Computed values

When TiW [Amm2] is calculated with MS-B86bl, the calculated E$_{g}$ is 0.00 eV.
When rutile MgF$_{2}$ [P4$_{2}$/mnm] is calculated with optB88-vdW, the calculated E$_{g}$ is 6.81 eV. Measurements on MgF2 (P42/mnm) find an optical gap of 11.8 eV (single crystal).
When Cd$_{2}$Pb$_{2}$SeS$_{3}$ [C2] is calculated with HSE06, the calculated E$_{g}$ is 0.93 eV.
We ran HISS on Ta$_{2}$MoSe$_{4}$Te$_{2}$ [P3m1] (ε = -3.6% along [11-20], all other strain components zero) and found that its calculated E$_{g}$ is 0.00 eV.
We ran AM05 on Pd4Al3 [Immm] and found that its calculated E$_{g}$ is 0.00 eV.
We ran PBEsol on Cu$_{2}$CdSnS$_{2}$Se$_{2}$ [Fmm2] (remark: doubtful: the gap is so narrow that the bands may be crossed or inverted) and found that its calculated E$_{g}$ is 0.03 eV.
When Mg$_{2}$InSc$_{3}$Cu$_{6}$ [Immm] is calculated with HSE06, the calculated E$_{g}$ is 0.00 eV.
When ZrTi$_{5}$C$_{6}$ [P4/mmm] is calculated with rMS-RPBEl, the calculated E$_{g}$ is 0.00 eV.